DFT results

trigonal Ru1 Ta2 (space group No. 164); HSE12; mean atomic volume 16.2 Å³/atom
tetragonal Al1 Ca1 Zn1 (space group No. 129); LDA; electronic DOS in a window of about ±0.2 eV centered on the Fermi energy 0.499 states/eV per atom
Sn4S6TeSe (space group P1); rVV10 (remark: doubtful: the cell and its end members may not have kept one structure); Sn$_{2}$S$_{3}$Se–Sn$_{2}$S$_{3}$Te mixing energy (P-1 endmembers as reference) 10.49 meV atom⁻¹
CdMgSe2 (space group P4/mmm), on the lattice of CdMgS2; SevenNet-l3i5 (machine-learned potential) (remark: without LO-TO splitting); ω$_{max}$(Γ) 226 cm-1
trigonal Hg2 Pb3 S6 Zn1 (space group No. 156); PBEsol; formation energy per atom -0.32 eV per atom
trigonal Be1 S3 Te3 Zn5 (space group No. 156); PBEsol; min. optical phonon freq. at Γ (imag. as negative) 29.32 cm-1; lattice thermal conductivity (κ$_{xx}$ + κ$_{yy}$ + κ$_{zz}$)/3 at room temperature 8.749 W/(m·K); κ$_{ph}$(300 K) perpendicular to the c axis 10.37 W/(m·K); mean κ$_{lat}$ of the monoisotopic crystal at room temperature 9.092 W/(m·K)
Cs3RbS2 (space group P-4m2), at 0.5 GPa; PBEsol; static dielectric constant κ 6.8
In2CO (space group P-4m2); r2SCAN (remark: doubtful: two programs disagree under PBEsol); lattice thermal conductivity (κ$_{xx}$ + κ$_{yy}$ + κ$_{zz}$)/3 at room temperature 40.38 W/(m·K); c-axis component of the lattice thermal conductivity tensor at room temperature 30.85 W/(m·K); mean κ$_{lat}$ of the monoisotopic crystal at room temperature 40.70 W/(m·K)
trigonal Al1 Au1 (space group No. 164), 4/4 superlattice; PBEsol (remark: doubtful); electronic DOS in a window of about ±0.4 eV centered on the Fermi energy 0.319 states/eV per atom
Rb3Cr3Te5S (space group Cm); r2SCAN; formation energy per atom -0.84 eV per atom
rhombohedral Ac1 H6 Rh1 (space group No. 166); PBEsol+SOC; formation energy per atom -0.53 eV per atom
monoclinic Ag1 Au1 Ba2 O4 (space group No. 12); HSE06; calculated smallest direct gap 2.709 eV